DFT results

1. rocksalt HfC (001) surface (space group Fm-3m, cubic), 20.9 Å thick: PBE density of states within about 0.2 eV of the Fermi energy 0.114 states/eV per atom
2. KNiS2 (001) surface (space group C2/c, monoclinic), 10.2 Å thick: AM05 density of states within about 0.2 eV of the Fermi energy 0.788 states/eV per atom
3. CuAl5 (100) surface (space group Cmmm, orthorhombic), 7.9 Å thick: PBEsol density of states within about 0.2 eV of the Fermi energy 0.407 states/eV per atom
4. MnSn2 (101) surface (space group I4/mcm, tetragonal), 4.1 Å thick: LDA density of states within about 0.2 eV of the Fermi energy 0.664 states/eV per atom, degree of spin polarisation around E_F -12.86 %, highest spin moment of any atom 2.603 μ_B
5. In3Ga2 (space group I4/mmm): PBE density of states within about 0.2 eV of the Fermi energy 0.478 states/eV per atom
6. FeNiB2 (space group Pmn21), (010) surface, 10.1 Å film: LDA (remark: doubtful) density of states within about 0.2 eV of the Fermi energy 0.638 states/eV per atom
7. CuAuSn (001) surface (space group I4/mmm, tetragonal), 12.8 Å thick: r2SCAN (remark: doubtful) density of states within about 0.2 eV of the Fermi energy 0.379 states/eV per atom
8. IrPd2NiGe2 (001) surface (space group P-4m2, tetragonal), 12.7 Å thick: PBEsol density of states within about 0.2 eV of the Fermi energy 0.479 states/eV per atom
9. MgLuLi2 (110) surface (space group Fm-3m, cubic), 7.5 Å thick: PBE density of states within about 0.2 eV of the Fermi energy 1.146 states/eV per atom
10. L10 NiZn: PBE density of states within about 0.2 eV of the Fermi energy 0.313 states/eV per atom
11. NiAs-type CrTe (10-10) surface (space group P63/mmc, hexagonal), 14.0 Å thick: r2SCAN density of states within about 0.2 eV of the Fermi energy 0.332 states/eV per atom, degree of spin polarisation around E_F 83.59 %, highest spin moment of any atom 3.935 μ_B
12. Au2InSb (100) surface (space group P21/m, monoclinic), 11.2 Å thick: PBE+D3(BJ) (remark: doubtful) density of states within about 0.2 eV of the Fermi energy 0.378 states/eV per atom